{"compound": "MoO2Br2 adsorbed on Mo(321)", "method": "detailed balance with unit sticking on optB88-vdW//rev-vdW-DF2", "remark": "the same calculation in rev-vdW-DF2 missed its lab check on binding energies; some starts fell apart, so it may be short-lived", "log10 k_des(200 °C) in s⁻¹": -49.1, "log10 k_des(300 °C) in s⁻¹": -37.4, "log10 k_des(400 °C) in s⁻¹": -29.2}
{"compound": "vacant O site near the boundary between Al2O3 and Al0.25Ga0.75N(0001)", "system": "interface 1, Al0.25Ga0.75N (0001) (Ga face)/amorphous Al2O3, d = 2.7 Å into the Al2O3, site bonded to 4 Al atoms", "method": "DFT-r2SCAN", "remark": "one site in one model; shallow levels aren't counted; includes a wider rearrangement of the stack; a lower structure may be missing", "equilibrium charge state with EF = E_VBM of Al0.25Ga0.75N [e]": 2, "charge state with the lowest formation energy for EF at the CBM of Al0.25Ga0.75N [e]": 0.00}
{"compound": "clean β-Si3N4(0001)", "system": "etch step *NH2 + *NH → *N + NH3(g) (NH3 forming from NH2 and a neighbouring NH; once the site has reacted with 3 HF), 1.50 nm² supercell", "method": "rev-vdW-DF2//r2SCAN+rVV10", "remark": "not checked against measurements; the initial surface may have a lower form; the surface is metastable, as it has a lower form", "activation energy barrier [eV]": 0.94, "reverse barrier from the adsorbed products [eV]": 1.19, "highest overall barrier between any state and a later state, with the desorption step counted [eV]": 2.16}
{"compound": "a-In–Ga–Zn–O with cation ratio In:Ga:Zn = 2:1:2", "system": "O atom (bonded to 1 In, 1 Ga and 2 Zn; 3.68 Å from the defect) at an O vacancy holding one H (charge +1; as H on metal; the missing O was bonded to 2 Ga and 1 Zn; nearest metals Ga at 1.8 Å, Zn at 2.1 Å, Ga at 2.3 Å, Zn at 2.9 Å and In at 3.2 Å)", "method": "HSE06 on r2SCAN geometries", "remark": "such values missed their lab check; a learned potential made the glass", "¹⁷O quadrupolar coupling constant C_Q [MHz]": 3.48}
{"compound": "glassy La2Si2O7", "system": "reaction Si-O + H2O → Si-OH + H-O of one molecule with one Si-O bond, for cleavage of one typical Si–O bond of length 1.6 Å, Si center bound to 4 O, departing O bound to 1 Si and 2 La, angles at O of 124° and 134° to the bond", "method": "r2SCAN+rVV10", "remark": "this method missed its lab check on reaction energies; a learned potential made the glass; other bonds change too; the search is unsure in glasses with a metal", "change in Gibbs free energy on reaction at 1 bar per gaseous species and 25 °C [eV]": 0.78, "change in Gibbs free energy on reaction at 1 bar per gaseous species and 400 °C [eV]": 1.44, "change in Gibbs free energy on reaction at 1 bar per gaseous species and 900 °C [eV]": 2.30}
{"compound": "bare Ru(0001)", "system": "F atom (in F5W; bonded to W, and to Ru of the surface; F-W 2.04 Å, F-surface Ru 2.27 Å; one of 2 alike) of the adsorbed product of the step WF6 → WF5* + F*, coverage 0.99 per nm²", "method": "RPBE ΔSCF on r2SCAN+rVV10 geometries", "remark": "its lab check passed, but had no case like this; the product may have lower forms", "BE(F 1s) relative to the Fermi edge with single-line experimental calibration [eV]": 683.61}
{"compound": "beta-Ga2O3", "space_group": "C2/m", "system": "N on O's site next to a vacancy of O, charge +2, spin 1/2, on the O site with 4 Ga at a mean 2.01 Å and the O site with 3 Ga at a mean 1.87 Å, about C1 symmetry, nucleus: Ga with 4 O at 1.83 to 1.87 Å, 3.33 Å from the atom with the most spin", "method": "DD-PBE0 on HSE06 geometries", "CQ(⁶⁹Ga) [MHz]": -16.9, "N↑ − N↓ in the atom's Voronoi cell [electrons]": -0.001}
{"compound": "isolated neutral Cl–Ta diatomic system", "system": "lowest potential curve found, separated-atom asymptote set to zero", "method": "scalar-relativistic r2SCAN", "remark": "not checked against measurements; lacks spin-orbit coupling, which matters here", "potential energy of interaction with the atoms 1 Å apart [eV]": 129.8, "potential energy of interaction with the atoms 1.1 Å apart [eV]": 83.66, "potential energy of interaction with the atoms 1.2 Å apart [eV]": 53.38, "potential energy of interaction with the atoms 1.3 Å apart [eV]": 33.19, "potential energy of interaction with the atoms 1.4 Å apart [eV]": 19.90, "potential energy of interaction with the atoms 1.5 Å apart [eV]": 11.01}
{"compound": "zinc-blende InP", "space_group": "F-43m", "system": "C on P's site, charge -1, no free-carrier scattering, 1e20 defects/cm³", "method": "r2SCAN + T-matrix and Boltzmann transport", "remark": "this method missed its lab check on dopants that give free carriers; the defect's scattering is probably a little low", "average rate of phonon scattering by defects at 0.5 THz from bond-stiffness changes alone [ns⁻¹]": 0.0038, "average rate of phonon scattering by defects at 1 THz from bond-stiffness changes alone [ns⁻¹]": 0.17, "average rate of phonon scattering by defects at 1.5 THz from bond-stiffness changes alone [ns⁻¹]": 4.2, "average rate of phonon scattering by defects at 2 THz from bond-stiffness changes alone [ns⁻¹]": 27, "average rate of phonon scattering by defects at 3 THz from bond-stiffness changes alone [ns⁻¹]": 90}
{"compound": "m-hafnium oxide", "system": "F(O)-N(i) pair, ground-state structure at each charge state q", "method": "DFT-r2SCAN", "remark": "the pair may not be bound; the supercell may bias an open shell's anisotropy; not checked against measurements", "dE_f/dε_∥ ((001) biaxial strain, tension positive, charge state +3, EF = E_VBM) [meV/%]": -86, "dE_f/dε (uniaxial stress ∥ [100], tensile ε > 0, q = +3, EF = E_VBM) [meV/%]": 32}
{"compound": "TiO2 in the rutile structure with Ca on 1 of the Ti sites and 1 O site left vacant in 12 formula units", "system": "lowest-energy configuration found, zero stress, space group Pm, axes of the ideal rutile cell with a ≤ b", "method": "r2SCAN+rVV10", "remark": "not checked against measurements; the rutile cell is partly reconstructed; the rutile cell can't hold a distortion that may lower it; functionals disagree on whether it's polar; the cell is polar, so this may be a frozen ferroelectric's response; undoped rutile TiO2 comes out much too soft; includes local shifts around the defects", "ionic polarization calculated from formal charges [μC/cm2]": 15.9}
{"compound": "aqueous cleavage of the Si-Si bond of Si(OH)3-SiH2CH3 (a cluster model of carbon-doped silicon) by OH⁻", "system": "3 additional explicit water molecules, 1 M etchant, associative mechanism", "method": "ωB97M-V/SMD//B3LYP-D4", "remark": "this method missed its lab check", "Gibbs free energy of the reactant complex relative to the separated reactants at 25 °C [kJ/mol]": -8.7, "Gibbs free energy of the first transition state (Si-O bond formation) relative to the separated reactants at 25 °C [kJ/mol]": 34.4, "free energy ΔG of the reaction intermediate referenced to infinitely separated reactants (adduct, 25 °C) [kJ/mol]": 19.0, "G(TS2) − G(separated reactants) for Si–Si cleavage with H transfer at 25 °C [kJ/mol]": 38.5, "Gibbs free energy of the product complex relative to the separated reactants at 25 °C [kJ/mol]": -128.2}
{"compound": "amorphous WO3 with 4.1 OH per nm² (a model of tungsten's native oxide), carrying the product of O-H* + MoO2Cl2 → O-MoO2Cl* + HCl", "system": "reaction MoO2Cl* + H2 → MoHOCl(OH)*, 1.46 nm² periodic slab, gas held at 10 Pa", "method": "transition-state theory on r2SCAN+rVV10", "remark": "not checked against measurements; one patch of a glass that a learned potential made; the precursor's own reaction is doubtful; with estimated vibrations", "base-10 logarithm of the Arrhenius A factor for reaction from the adsorbed precursor state in s⁻¹ at 250 °C": 9.4, "log10 of the surface reaction rate constant relative to the adsorbed state, k in s⁻¹, T = 250 °C": -7.2}
{"compound": "gas-phase reaction Y(SMe)3 → Y(SMe)2 + SMe", "method": "a collision-limit estimate on PBE0-D3(BJ)", "remark": "not checked against measurements", "log10 of the upper limit to the high-pressure-limit rate constant (s⁻¹) at 200 °C": -21.5, "log10 of the upper limit to the high-pressure-limit rate constant (s⁻¹) at 300 °C": -14.3, "log10 of the upper limit to the high-pressure-limit rate constant (s⁻¹) at 400 °C": -9.3}
{"compound": "amorphous InGaZnO4", "system": "Ga atom (bonded to 5 O; 3.52 Å from the defect) at an O vacancy holding one H (charge +1; as H on metal; the missing O was bonded to 3 In and 1 Ga; nearest metals In at 2.2 Å, Ga at 2.3 Å, In at 2.3 Å, In at 2.7 Å and Ga at 3.6 Å)", "method": "HSE06 on r2SCAN geometries", "remark": "such values missed their lab check; a learned potential made the glass", "NQCC C_Q for Ga-71 [MHz]": -16.0}
{"compound": "isolated neutral Mn–Lu diatomic system", "system": "lowest state found, V(r)/(Z_1Z_2e²/4πε_0r)", "method": "scalar-relativistic r2SCAN", "remark": "not checked against measurements", "V(r)/[Z₁Z₂e²/(4πε₀r)] at a separation of 1.3 Å": 0.00125, "V(r)/[Z₁Z₂e²/(4πε₀r)] at a separation of 1.4 Å": 0.000798, "V(r)/[Z₁Z₂e²/(4πε₀r)] at a separation of 1.5 Å": 0.000489, "V(r)/[Z₁Z₂e²/(4πε₀r)] at a separation of 1.6 Å": 0.000293, "V(r)/[Z₁Z₂e²/(4πε₀r)] at a separation of 1.8 Å": 9.53e-05, "V(r)/[Z₁Z₂e²/(4πε₀r)] at a separation of 2 Å": -6.5e-06}